Simulation summary

| crystal | space group | theory | distance to the next valence band [eV] |
|---|---|---|---|
| RbCd2ScBr8 | No. 12 | r2SCAN+rVV10 | 0.00 |